Relaxed structures from a DFT study of Sc on Ga's site at the threading edge (a-type) dislocation in GaN (P63mc)

They can include metastable forms and reference structures, such as a clean host or a free molecule. Learned potentials proposed many of the starting structures, and made any amorphous part.

The defect in the perfect supercell (Ga335N336Sc, charge -2), relaxed in r2SCAN:
672
Lattice="17.5099 -19.2996 0 20.6935 19.2996 0 0 0 10.3674" pbc="T T T"
N 15.917 -14.699 1.947
N 19.103 -14.699 1.947
N 22.289 -14.702 1.945
N 11.14 -11.946 1.947
N 14.322 -11.942 1.947
N 17.51 -11.943 1.944
N 20.698 -11.942 1.947
N 23.88 -11.946 1.947
N 9.55 -9.19 1.948
N 12.732 -9.188 1.947
N 15.917 -9.188 1.947
N 19.103 -9.187 1.947
N 22.288 -9.187 1.948
N 25.47 -9.189 1.948
N 7.959 -6.434 1.948
N 11.142 -6.432 1.948
N 14.326 -6.432 1.948
N 17.51 -6.431 1.948
N 20.694 -6.431 1.948
N 23.878 -6.432 1.949
N 27.061 -6.433 1.948
N 30.244 -6.435 1.948
N 6.369 -3.678 1.947
N 9.552 -3.676 1.948
N 12.735 -3.676 1.948
N 15.918 -3.675 1.949
N 19.102 -3.675 1.949
N 22.285 -3.675 1.949
N 25.469 -3.676 1.949
N 28.651 -3.677 1.948
N 31.834 -3.679 1.947
N 1.596 -0.923 1.947
N 4.779 -0.921 1.944
N 7.962 -0.919 1.947
N 11.145 -0.919 1.948
N 14.327 -0.919 1.949
N 17.51 -0.919 1.949
N 20.693 -0.919 1.949
N 23.876 -0.919 1.949
N 27.059 -0.919 1.948
N 30.242 -0.92 1.947
N 33.424 -0.922 1.944
N 36.607 -0.923 1.947
N 3.189 1.836 1.947
N 6.374 1.839 1.947
N 9.555 1.838 1.948
N 12.737 1.838 1.949
N 15.919 1.838 1.949
N 19.102 1.838 1.95
N 22.284 1.838 1.949
N 25.467 1.838 1.949
N 28.648 1.838 1.948
N 31.829 1.839 1.947
N 35.015 1.836 1.947
N 7.962 4.596 1.947
N 11.145 4.595 1.948
N 14.327 4.595 1.949
N 17.51 4.595 1.949
N 20.693 4.594 1.949
N 23.876 4.594 1.949
N 27.059 4.595 1.948
N 30.241 4.596 1.947
N 33.424 4.597 1.944
N 9.553 7.353 1.948
N 12.735 7.351 1.949
N 15.918 7.351 1.949
N 19.102 7.351 1.949
N 22.285 7.351 1.949
N 25.468 7.351 1.948
N 28.651 7.352 1.948
N 11.143 10.109 1.949
N 14.326 10.107 1.949
N 17.51 10.107 1.948
N 20.693 10.107 1.948
N 23.877 10.107 1.948
N 27.06 10.107 1.948
N 15.917 12.862 1.948
N 19.101 12.863 1.947
N 22.285 12.863 1.947
N 25.47 12.862 1.947
N 17.507 15.617 1.947
N 20.693 15.619 1.945
N 23.879 15.617 1.947
N 17.51 -17.462 2.021
Ga 14.323 -15.622 2.58
Ga 17.51 -15.614 2.605
Ga 20.697 -15.622 2.58
Ga 12.732 -12.865 2.585
Ga 15.916 -12.859 2.584
Ga 19.104 -12.859 2.584
Ga 22.288 -12.864 2.585
Ga 11.141 -10.108 2.586
Ga 14.324 -10.105 2.586
Ga 17.51 -10.106 2.585
Ga 20.695 -10.104 2.587
Ga 23.878 -10.108 2.586
Ga 27.061 -10.109 2.587
Ga 9.551 -7.352 2.587
Ga 25.469 -7.352 2.587
Ga 28.652 -7.353 2.587
Ga 12.734 -7.35 2.587
Ga 15.918 -7.35 2.587
Ga 19.102 -7.35 2.587
Ga 22.286 -7.35 2.587
Ga 4.778 -4.6 2.586
Ga 7.96 -4.596 2.586
Ga 11.143 -4.595 2.587
Ga 14.327 -4.594 2.587
Ga 17.51 -4.594 2.587
Ga 20.694 -4.594 2.588
Ga 23.877 -4.594 2.588
Ga 27.06 -4.595 2.587
Ga 30.242 -4.597 2.587
Ga 3.189 -1.844 2.584
Ga 6.37 -1.84 2.585
Ga 9.553 -1.838 2.587
Ga 12.736 -1.838 2.587
Ga 15.919 -1.837 2.588
Ga 19.102 -1.837 2.588
Ga 22.285 -1.838 2.588
Ga 25.468 -1.838 2.588
Ga 28.65 -1.839 2.587
Ga 31.833 -1.84 2.585
Ga 35.014 -1.844 2.584
Ga 1.6 0.914 2.605
Ga 4.783 0.917 2.584
Ga 7.964 0.919 2.587
Ga 11.146 0.919 2.587
Ga 14.328 0.919 2.588
Ga 17.51 0.919 2.588
Ga 20.693 0.919 2.588
Ga 23.875 0.919 2.588
Ga 27.058 0.919 2.587
Ga 30.239 0.918 2.587
Ga 33.421 0.917 2.584
Ga 36.603 0.914 2.605
Ga 6.37 3.677 2.585
Ga 9.553 3.676 2.587
Ga 12.736 3.676 2.587
Ga 15.919 3.676 2.588
Ga 19.101 3.676 2.588
Ga 22.284 3.676 2.588
Ga 25.467 3.676 2.587
Ga 28.65 3.676 2.586
Ga 31.833 3.677 2.585
Ga 7.961 6.434 2.586
Ga 11.144 6.433 2.587
Ga 14.327 6.432 2.588
Ga 17.51 6.432 2.588
Ga 20.693 6.432 2.588
Ga 23.876 6.432 2.588
Ga 27.059 6.433 2.587
Ga 30.243 6.433 2.586
Ga 12.734 9.189 2.588
Ga 15.918 9.189 2.587
Ga 19.101 9.188 2.587
Ga 22.285 9.188 2.587
Ga 25.469 9.189 2.587
Ga 28.652 9.189 2.587
Ga 14.325 11.945 2.587
Ga 17.509 11.945 2.587
Ga 20.693 11.944 2.586
Ga 23.877 11.945 2.586
Ga 27.062 11.945 2.587
Ga 15.915 14.7 2.587
Ga 19.101 14.701 2.585
Ga 22.286 14.701 2.585
Ga 20.694 17.458 2.58
N 14.323 -15.622 4.533
N 20.697 -15.622 4.533
N 12.733 -12.865 4.538
N 15.917 -12.86 4.536
N 19.103 -12.86 4.536
N 22.287 -12.864 4.538
N 11.142 -10.108 4.539
N 14.325 -10.105 4.539
N 17.51 -10.106 4.538
N 20.695 -10.105 4.539
N 23.878 -10.108 4.539
N 27.061 -10.109 4.54
N 9.551 -7.352 4.54
N 12.734 -7.35 4.54
N 25.469 -7.352 4.54
N 28.652 -7.353 4.54
N 15.918 -7.35 4.54
N 19.102 -7.35 4.54
N 22.286 -7.35 4.54
N 4.778 -4.599 4.539
N 7.961 -4.596 4.539
N 11.144 -4.594 4.54
N 14.327 -4.594 4.54
N 17.51 -4.594 4.54
N 20.694 -4.594 4.541
N 23.877 -4.594 4.541
N 27.06 -4.595 4.54
N 30.242 -4.597 4.54
N 3.189 -1.843 4.536
N 6.37 -1.84 4.538
N 9.553 -1.838 4.539
N 12.736 -1.838 4.54
N 15.919 -1.837 4.541
N 19.102 -1.837 4.541
N 22.285 -1.838 4.541
N 25.468 -1.838 4.541
N 28.65 -1.839 4.54
N 31.833 -1.84 4.539
N 35.015 -1.843 4.536
N 4.782 0.917 4.536
N 7.964 0.918 4.539
N 11.145 0.919 4.54
N 14.328 0.919 4.541
N 17.51 0.919 4.541
N 20.693 0.919 4.541
N 23.876 0.919 4.541
N 27.058 0.919 4.54
N 30.24 0.918 4.539
N 33.421 0.917 4.536
N 6.37 3.677 4.538
N 9.553 3.676 4.54
N 12.736 3.676 4.54
N 15.919 3.676 4.541
N 19.102 3.676 4.541
N 22.285 3.676 4.541
N 25.468 3.676 4.54
N 28.65 3.676 4.539
N 31.834 3.676 4.538
N 7.96 6.434 4.539
N 11.143 6.433 4.54
N 14.326 6.433 4.541
N 17.51 6.432 4.541
N 20.693 6.432 4.541
N 23.876 6.432 4.541
N 27.06 6.433 4.54
N 30.243 6.433 4.539
N 12.734 9.189 4.54
N 15.918 9.189 4.54
N 19.101 9.189 4.54
N 22.285 9.189 4.54
N 25.469 9.189 4.54
N 28.652 9.19 4.54
N 14.325 11.945 4.54
N 17.509 11.945 4.54
N 20.693 11.945 4.539
N 23.877 11.945 4.539
N 27.062 11.945 4.539
N 15.915 14.701 4.539
N 19.101 14.701 4.538
N 22.286 14.701 4.538
N 20.694 17.457 4.533
N 17.51 -15.616 4.558
N 1.598 0.915 4.558
N 36.605 0.915 4.558
Ga 17.51 -17.462 5.187
Ga 15.91 -14.697 5.174
Ga 19.109 -14.697 5.174
Ga 22.288 -14.703 5.176
Ga 11.141 -11.946 5.177
Ga 14.323 -11.943 5.176
Ga 17.51 -11.944 5.177
Ga 20.696 -11.943 5.176
Ga 23.879 -11.946 5.178
Ga 9.55 -9.19 5.178
Ga 12.733 -9.188 5.178
Ga 15.918 -9.188 5.178
Ga 19.102 -9.187 5.178
Ga 22.287 -9.187 5.178
Ga 25.47 -9.189 5.179
Ga 7.959 -6.434 5.178
Ga 11.142 -6.432 5.178
Ga 14.326 -6.432 5.178
Ga 17.51 -6.431 5.179
Ga 20.694 -6.431 5.179
Ga 23.878 -6.432 5.179
Ga 27.06 -6.433 5.179
Ga 30.243 -6.435 5.179
Ga 6.369 -3.678 5.177
Ga 9.552 -3.676 5.178
Ga 12.735 -3.675 5.179
Ga 15.918 -3.675 5.179
Ga 19.102 -3.675 5.179
Ga 22.285 -3.675 5.18
Ga 25.468 -3.676 5.179
Ga 28.651 -3.677 5.179
Ga 31.834 -3.678 5.178
Ga 1.595 -0.93 5.174
Ga 4.778 -0.921 5.177
Ga 7.961 -0.92 5.178
Ga 11.144 -0.919 5.179
Ga 14.327 -0.919 5.179
Ga 17.51 -0.919 5.18
Ga 20.693 -0.919 5.18
Ga 23.876 -0.919 5.18
Ga 27.059 -0.919 5.179
Ga 30.242 -0.92 5.178
Ga 33.425 -0.921 5.177
Ga 36.609 -0.93 5.174
Ga 3.194 1.841 5.174
Ga 6.373 1.838 5.176
Ga 9.554 1.838 5.178
Ga 12.736 1.838 5.179
Ga 15.919 1.838 5.18
Ga 19.102 1.838 5.18
Ga 22.284 1.838 5.18
Ga 25.467 1.838 5.179
Ga 28.649 1.838 5.178
Ga 31.831 1.838 5.176
Ga 35.009 1.841 5.174
Ga 7.961 4.596 5.178
Ga 11.144 4.595 5.179
Ga 14.327 4.595 5.18
Ga 17.51 4.595 5.18
Ga 20.693 4.595 5.18
Ga 23.876 4.595 5.18
Ga 27.059 4.595 5.179
Ga 30.242 4.595 5.178
Ga 33.425 4.596 5.176
Ga 9.552 7.353 5.179
Ga 12.735 7.351 5.179
Ga 15.918 7.351 5.18
Ga 19.101 7.351 5.179
Ga 22.285 7.351 5.179
Ga 25.468 7.351 5.179
Ga 28.651 7.352 5.178
Ga 11.143 10.109 5.179
Ga 14.326 10.107 5.179
Ga 17.509 10.107 5.179
Ga 20.693 10.107 5.179
Ga 23.877 10.107 5.179
Ga 27.061 10.108 5.178
Ga 15.917 12.863 5.178
Ga 19.101 12.863 5.178
Ga 22.285 12.863 5.178
Ga 25.47 12.863 5.178
Ga 17.507 15.618 5.176
Ga 20.693 15.62 5.176
Ga 23.879 15.618 5.176
N 15.906 -14.694 7.122
N 19.114 -14.693 7.122
N 22.29 -14.702 7.13
N 11.14 -11.946 7.13
N 14.322 -11.941 7.128
N 17.51 -11.944 7.13
N 20.698 -11.941 7.129
N 23.88 -11.945 7.131
N 9.55 -9.19 7.131
N 12.732 -9.187 7.13
N 15.917 -9.187 7.131
N 19.103 -9.187 7.131
N 22.288 -9.187 7.131
N 25.471 -9.189 7.132
N 7.959 -6.434 7.131
N 11.142 -6.432 7.131
N 14.326 -6.432 7.132
N 17.51 -6.431 7.132
N 20.694 -6.431 7.132
N 23.878 -6.431 7.132
N 27.061 -6.433 7.132
N 30.244 -6.435 7.132
N 6.369 -3.678 7.13
N 9.552 -3.676 7.131
N 12.735 -3.676 7.132
N 15.918 -3.675 7.132
N 19.102 -3.675 7.133
N 22.285 -3.675 7.133
N 25.469 -3.676 7.132
N 28.651 -3.677 7.132
N 31.834 -3.679 7.131
N 1.595 -0.936 7.122
N 4.778 -0.921 7.13
N 7.962 -0.919 7.13
N 11.145 -0.919 7.132
N 14.327 -0.919 7.133
N 17.51 -0.919 7.133
N 20.693 -0.919 7.133
N 23.876 -0.919 7.133
N 27.059 -0.919 7.132
N 30.241 -0.92 7.131
N 33.425 -0.921 7.13
N 36.608 -0.936 7.122
N 3.2 1.843 7.122
N 6.375 1.839 7.129
N 9.556 1.839 7.131
N 12.737 1.838 7.132
N 15.919 1.838 7.133
N 19.102 1.838 7.133
N 22.284 1.838 7.133
N 25.466 1.838 7.132
N 28.648 1.838 7.131
N 31.828 1.838 7.129
N 35.004 1.843 7.122
N 7.963 4.596 7.131
N 11.145 4.595 7.132
N 14.327 4.595 7.133
N 17.51 4.595 7.133
N 20.693 4.594 7.133
N 23.876 4.595 7.133
N 27.058 4.595 7.132
N 30.241 4.596 7.13
N 33.424 4.597 7.13
N 9.553 7.353 7.132
N 12.735 7.351 7.132
N 15.918 7.351 7.133
N 19.101 7.351 7.133
N 22.285 7.351 7.132
N 25.468 7.351 7.132
N 28.651 7.352 7.131
N 11.143 10.109 7.132
N 14.326 10.107 7.132
N 17.51 10.107 7.132
N 20.693 10.106 7.132
N 23.877 10.107 7.132
N 27.06 10.107 7.131
N 15.916 12.861 7.131
N 19.101 12.862 7.131
N 22.285 12.862 7.131
N 25.47 12.862 7.13
N 17.507 15.615 7.129
N 20.693 15.618 7.13
N 23.88 15.616 7.128
N 17.51 -17.462 7.163
Ga 17.51 -15.589 7.749
Ga 1.622 0.902 7.749
Ga 36.582 0.901 7.748
Ga 14.322 -15.622 7.768
Ga 20.698 -15.621 7.769
Ga 12.732 -12.864 7.768
Ga 15.913 -12.857 7.768
Ga 19.107 -12.856 7.768
Ga 22.288 -12.863 7.768
Ga 11.141 -10.108 7.77
Ga 14.324 -10.104 7.769
Ga 17.51 -10.105 7.769
Ga 20.696 -10.104 7.769
Ga 23.879 -10.107 7.77
Ga 27.061 -10.109 7.771
Ga 9.551 -7.352 7.77
Ga 25.469 -7.351 7.771
Ga 28.652 -7.353 7.771
Ga 12.734 -7.35 7.77
Ga 15.918 -7.35 7.77
Ga 19.102 -7.349 7.77
Ga 22.287 -7.349 7.771
Ga 4.779 -4.601 7.769
Ga 7.961 -4.596 7.77
Ga 11.143 -4.595 7.77
Ga 14.327 -4.594 7.771
Ga 17.51 -4.594 7.771
Ga 20.694 -4.594 7.771
Ga 23.877 -4.594 7.771
Ga 27.06 -4.595 7.771
Ga 30.242 -4.597 7.77
Ga 3.19 -1.848 7.768
Ga 6.371 -1.84 7.769
Ga 9.553 -1.838 7.77
Ga 12.736 -1.838 7.771
Ga 15.919 -1.837 7.771
Ga 19.102 -1.837 7.772
Ga 22.285 -1.838 7.772
Ga 25.467 -1.838 7.771
Ga 28.65 -1.839 7.77
Ga 31.832 -1.841 7.769
Ga 35.014 -1.848 7.769
Ga 4.787 0.918 7.768
Ga 7.965 0.919 7.769
Ga 11.146 0.919 7.771
Ga 14.328 0.919 7.771
Ga 17.51 0.919 7.772
Ga 20.693 0.919 7.772
Ga 23.875 0.919 7.771
Ga 27.057 0.919 7.771
Ga 30.238 0.918 7.769
Ga 33.417 0.918 7.768
Ga 6.371 3.677 7.768
Ga 9.553 3.676 7.77
Ga 12.736 3.676 7.771
Ga 15.919 3.676 7.772
Ga 19.102 3.676 7.772
Ga 22.284 3.676 7.772
Ga 25.467 3.676 7.771
Ga 28.65 3.676 7.77
Ga 31.832 3.676 7.768
Ga 7.961 6.434 7.77
Ga 11.144 6.433 7.771
Ga 14.327 6.432 7.771
Ga 17.51 6.432 7.771
Ga 20.693 6.432 7.771
Ga 23.876 6.432 7.771
Ga 27.059 6.433 7.77
Ga 30.242 6.434 7.769
Ga 12.734 9.189 7.771
Ga 15.918 9.188 7.771
Ga 19.101 9.188 7.771
Ga 22.285 9.188 7.771
Ga 25.469 9.189 7.77
Ga 28.652 9.189 7.77
Ga 14.325 11.944 7.77
Ga 17.509 11.944 7.77
Ga 20.693 11.944 7.77
Ga 23.878 11.944 7.77
Ga 27.062 11.945 7.77
Ga 15.915 14.699 7.769
Ga 19.1 14.7 7.768
Ga 22.286 14.7 7.768
Ga 20.694 17.456 7.768
N 14.324 -15.622 9.723
N 20.696 -15.622 9.724
N 17.51 -15.505 9.685
N 12.731 -12.863 9.721
N 22.289 -12.862 9.722
N 15.905 -12.836 9.721
N 19.115 -12.836 9.721
N 11.141 -10.108 9.723
N 14.322 -10.097 9.722
N 17.51 -10.099 9.722
N 20.699 -10.097 9.722
N 23.879 -10.107 9.723
N 27.061 -10.109 9.724
N 9.552 -7.352 9.723
N 25.469 -7.351 9.724
N 28.651 -7.353 9.724
N 12.733 -7.347 9.723
N 15.918 -7.347 9.723
N 19.102 -7.347 9.723
N 22.287 -7.347 9.723
N 4.783 -4.606 9.722
N 7.963 -4.598 9.723
N 11.144 -4.594 9.723
N 14.327 -4.593 9.724
N 17.51 -4.593 9.724
N 20.694 -4.593 9.724
N 23.877 -4.593 9.724
N 27.059 -4.596 9.724
N 30.24 -4.598 9.723
N 3.204 -1.865 9.72
N 35 -1.865 9.721
N 6.376 -1.843 9.722
N 9.555 -1.839 9.723
N 12.737 -1.838 9.724
N 15.919 -1.837 9.725
N 19.102 -1.837 9.725
N 22.284 -1.837 9.725
N 25.467 -1.838 9.724
N 28.648 -1.84 9.723
N 31.828 -1.843 9.722
N 1.696 0.859 9.685
N 4.809 0.915 9.721
N 7.972 0.918 9.722
N 11.148 0.919 9.723
N 14.329 0.919 9.724
N 17.511 0.919 9.725
N 20.693 0.919 9.725
N 23.875 0.919 9.724
N 27.055 0.918 9.723
N 30.231 0.917 9.722
N 33.395 0.915 9.721
N 36.509 0.859 9.685
N 6.373 3.678 9.722
N 9.554 3.677 9.723
N 12.736 3.676 9.724
N 15.919 3.676 9.725
N 19.101 3.676 9.725
N 22.284 3.676 9.725
N 25.467 3.676 9.724
N 28.649 3.676 9.723
N 31.831 3.677 9.722
N 7.962 6.435 9.723
N 11.144 6.433 9.724
N 14.327 6.432 9.725
N 17.51 6.432 9.725
N 20.693 6.432 9.725
N 23.876 6.432 9.724
N 27.059 6.433 9.723
N 30.242 6.434 9.722
N 12.734 9.188 9.724
N 15.918 9.188 9.724
N 19.101 9.188 9.724
N 22.285 9.188 9.724
N 25.469 9.188 9.723
N 28.653 9.189 9.723
N 14.323 11.943 9.723
N 17.509 11.944 9.723
N 20.693 11.943 9.723
N 23.878 11.944 9.723
N 27.064 11.943 9.723
N 15.91 14.693 9.722
N 19.1 14.698 9.722
N 22.287 14.699 9.722
N 20.694 17.458 9.723
Sc 17.51 -17.462 10.317
Ga 15.906 -14.668 10.357
Ga 19.114 -14.667 10.358
Ga 22.291 -14.701 10.359
Ga 11.139 -11.946 10.361
Ga 14.316 -11.932 10.362
Ga 17.51 -11.936 10.358
Ga 20.704 -11.931 10.362
Ga 23.881 -11.945 10.361
Ga 9.55 -9.19 10.362
Ga 12.73 -9.184 10.362
Ga 15.917 -9.185 10.361
Ga 19.103 -9.185 10.361
Ga 22.29 -9.183 10.362
Ga 25.471 -9.189 10.362
Ga 7.96 -6.435 10.362
Ga 11.142 -6.431 10.362
Ga 14.326 -6.43 10.362
Ga 17.51 -6.43 10.362
Ga 20.694 -6.43 10.363
Ga 23.878 -6.43 10.363
Ga 27.06 -6.433 10.363
Ga 30.243 -6.436 10.362
Ga 6.371 -3.68 10.361
Ga 9.552 -3.676 10.362
Ga 12.735 -3.675 10.363
Ga 15.918 -3.675 10.363
Ga 19.102 -3.675 10.363
Ga 22.285 -3.675 10.363
Ga 25.468 -3.675 10.363
Ga 28.65 -3.677 10.362
Ga 31.832 -3.681 10.361
Ga 1.618 -0.949 10.357
Ga 4.785 -0.924 10.358
Ga 7.964 -0.92 10.361
Ga 11.145 -0.919 10.362
Ga 14.328 -0.919 10.363
Ga 17.51 -0.918 10.364
Ga 20.693 -0.918 10.364
Ga 23.876 -0.919 10.363
Ga 27.058 -0.919 10.363
Ga 30.239 -0.921 10.361
Ga 33.419 -0.925 10.358
Ga 36.586 -0.949 10.357
Ga 3.222 1.83 10.358
Ga 6.387 1.84 10.362
Ga 9.559 1.839 10.362
Ga 12.738 1.838 10.363
Ga 15.919 1.838 10.364
Ga 19.102 1.838 10.364
Ga 22.284 1.838 10.364
Ga 25.465 1.838 10.363
Ga 28.644 1.838 10.362
Ga 31.817 1.839 10.362
Ga 34.982 1.83 10.357
Ga 7.963 4.597 10.361
Ga 11.145 4.596 10.363
Ga 14.327 4.595 10.363
Ga 17.51 4.595 10.364
Ga 20.693 4.595 10.364
Ga 23.876 4.595 10.363
Ga 27.058 4.595 10.363
Ga 30.24 4.597 10.361
Ga 33.422 4.598 10.359
Ga 9.553 7.353 10.362
Ga 12.735 7.351 10.363
Ga 15.918 7.351 10.363
Ga 19.101 7.351 10.363
Ga 22.285 7.351 10.363
Ga 25.468 7.351 10.363
Ga 28.651 7.352 10.362
Ga 11.143 10.109 10.363
Ga 14.325 10.106 10.363
Ga 17.509 10.106 10.363
Ga 20.693 10.106 10.363
Ga 23.877 10.106 10.362
Ga 27.061 10.106 10.362
Ga 15.914 12.859 10.362
Ga 19.101 12.861 10.361
Ga 22.285 12.861 10.361
Ga 25.472 12.859 10.362
Ga 17.501 15.606 10.362
Ga 20.693 15.617 10.359
Ga 23.885 15.606 10.362
